Computed values

Crystal; Symmetry; Functional; Remark; Compression modulus [GPa]; measured
TaNi6As; #123; MACE-MPA-0 (machine-learned potential); -; 185; -
TaWIr3Co3; #38; PET-OMat-S (machine-learned potential); -; 283; -
RhNiTi2Al4; Imm2; SevenNet-0 (machine-learned potential); doubtful: it relaxed to a cell whose proportions differ from the given one's by over 8%; 142; -
In2Ga5PBi6; #160; PET-OMAD-S (machine-learned potential); -; 40; -
S; #221; r2SCAN; -; 92; S (amorphous, glassy): bulk modulus 7.9 GPa (273 K)
ZrCr2AlC2; P63/mmc; r2SCAN; -; 152; -
BaVO3; P21/m; PBEsol; -; 78; -
C15 LaOs2; Fd-3m; MACE-MPA-0 (machine-learned potential); -; 180; -
PbZrN2; #166; PBEsol; -; 160; -
LiBa2O6I; Fm-3m; LDA; -; 104; -
Cs2NaInF6 double perovskite; -; LDA+U; -; 53; -
Sr3Mg2Li2As4; P-3m1; PET-OMat-S+D3(BJ) (machine-learned potential); -; 47; -